W3VSe8 [P-6m2, hexagonal] / r²SCAN+rVV10 / theoretical bandgap 0.0 eV
Ca2NCl [R-3m, rhombohedral] / DFT (r2SCAN) / theoretical bandgap 2.7 eV
BaNb2O11As2 [R-3m, rhombohedral] / DFT (r2SCAN) / theoretical bandgap 2.6 eV
hexagonal WO3 [P63/mcm, hexagonal] / DFT (r2SCAN) / theoretical bandgap 1.5 eV; vs measured: WO3 (phase not stated): band gap 2.8 eV (orthorhombic)
MoInK2F6 [Pmmn, orthorhombic] / r²SCAN+U+rVV10 / theoretical bandgap 3.3 eV
Pb4IF7 [Cmcm, orthorhombic] / DFT (r2SCAN) / theoretical bandgap 3.4 eV
Mo5Bi14O36 [C2, monoclinic] / DFT (r2SCAN) / theoretical bandgap 2.9 eV
CrBiO3 [Pnma, orthorhombic] / r²SCAN+U / theoretical bandgap 2.4 eV; vs measured: CrBiO3 (C2/c): band gap 2.7 eV (approximate value)
Al(OH)3 [P212121] / DFT (r2SCAN) / theoretical bandgap 6.7 eV
Dy2SrO4 [Pnma, orthorhombic] / DFT (r2SCAN) (remark: 4f levels left out) / theoretical bandgap 4.2 eV